Calculations on As2GaIn4N3 (C2/m, #12) with PBEsol (remark: doubtful: the cell and its end members may not have kept one structure) yield an E_mix (ref. In4GaN5 and In4GaAs5, both I4/m) of 186.0 meV per atom.